AlN(10-10), with one NH2 on each top Al and one H on each top N, surface N atom (bonded to 2 H and Al, and to Mg of the adsorbate; donating an H bond to N; level with the adsorbate-free surface's top heavy atom) beside the adsorbed product of the step N-H* + MgCp2 → N-Mg(C5H5)* + CpH, coverage 1.08 per nm² by PBEsol ΔSCF on r2SCAN+rVV10 geometries (remark: its lab check passed, but had no case like this; the product may have lower forms) → N 1s binding energy (referenced to the vacuum level of the adsorbate-free surface, calibrated to one measured line) 402.36 eV, N 1s binding energy shift relative to the substrate peak 1.42 eV
bare, distorted (100) surface of cubic TaN, surface N atom (bonded to 5 Ta, and to Hf of the adsorbate; 0.5 Å below the adsorbate-free surface's top heavy atom) beside intact adsorbed HfI4, coverage 0.65 per nm² by RPBE ΔSCF on r2SCAN+rVV10 geometries (remark: its lab check passed, but had no case like this; the thin slab distorts; the surface is metastable, as it has a lower form; the slab is probably too thin, so it may be 0.4 eV off) → N 1s BE (vs. EF, one-point calibration to experiment) 398.25 eV, N 1s binding energy shift relative to the substrate peak -0.20 eV
α-Al₂O₃(0001) after hydroxylation, with 5.1 OH/nm² in terminal and 5.1 OH/nm² in bridging positions, N atom (in C4H13N2Si; bonded to 2 C and Si) of the adsorbed product of the step O-H* + SiH(NMe2)3 → O-SiH(NMe2)2* + HNMe2, coverage 0.73 per nm² by HSE06 ΔSCF on r2SCAN+rVV10 geometries (remark: its lab check passed, but had no case like this; the product may have lower forms) → N 1s binding energy (referenced to the vacuum level of the adsorbate-free surface, calibrated to one measured line) 403.93 eV
β-Si₃N₄(0001) (6.0 NH₂/nm², 6.0 NH/nm²), surface N atom (bonded to 2 Si, and to Ni of the adsorbate; 1.5 Å below the adsorbate-free surface's top heavy atom) beside the adsorbed product of the step N-H* + NiCp2 → N-Ni(C5H5)* + CpH, coverage 0.67 per nm² by PBEsol ΔSCF on r2SCAN+rVV10 geometries (remark: its lab check passed, but had no case like this; the product may have lower forms) → N 1s binding energy (referenced to the vacuum level of the adsorbate-free surface, calibrated to one measured line) 399.71 eV, N 1s binding energy shift relative to the substrate peak -0.84 eV
α-cristobalite SiO₂(101) with 4.9 Q³ silanols/nm², N atom (in C4H13N2OV; bonded to 2 C and V; one of 2 alike) of the adsorbed product of the step O-V(NMe2)3* + H2O → O-V(NMe2)2(OH)* + HNMe2 (earlier: V(NMe2)4 binds at O-H and loses NMe2 as HNMe2), coverage 0.61 per nm² by PBEsol ΔSCF on r2SCAN+rVV10 geometries (remark: its lab check passed, but had no case like this; the product may have lower forms) → N 1s binding energy (referenced to the vacuum level of the adsorbate-free surface, calibrated to one measured line) 404.23 eV
hydroxylated anatase TiO2(001), with 4.7 terminal OH per nm², N atom (in C10H31N5Ta; bonded to H, 2 C and Ta) of reacted Ta(NMe2)5 (turned into C10H31N5Ta (with H from the slab, on O)), coverage 0.78 per nm² by PBEsol ΔSCF on r2SCAN+rVV10 geometries (remark: its lab check passed, but had no case like this; the real surface's full reconstruction is left out; other products may be lower) → N 1s binding energy (referenced to the vacuum level of the adsorbate-free surface, calibrated to one measured line) 404.98 eV
TiN(111), with a full layer of NH in the places of the next N, surface N atom (bonded to H and 3 Ti, and to B of the adsorbate; donating an H bond to N; 0.4 Å above the adsorbate-free surface's top heavy atom) beside intact adsorbed BCl3, coverage 1.08 per nm² by r2SCAN ΔSCF on r2SCAN+rVV10 geometries (remark: its lab check passed, but had no case like this; an idealized termination) → N 1s BE (vs. EF, one-point calibration to experiment) 397.52 eV, N 1s binding energy shift relative to the substrate peak 0.30 eV, N 1s CLS in the initial-state approximation, relative to the substrate peak -0.52 eV, ΔBE_final(N 1s) vs. substrate peak 0.82 eV
silicon (100) surface (2×1) whose dimers each carry one hydrogen atom and one NH₂ group, with all the groups on the same side of the row, surface N atom (bonded to 2 H and Si, and to Al of the adsorbate; donating an H bond to N; level with the adsorbate-free surface's top heavy atom) beside intact adsorbed AlMe2(OiPr), coverage 0.85 per nm² by PBEsol ΔSCF on r2SCAN+rVV10 geometries (remark: its lab check passed, but had no case like this) → N 1s binding energy (referenced to the vacuum level of the adsorbate-free surface, calibrated to one measured line) 403.26 eV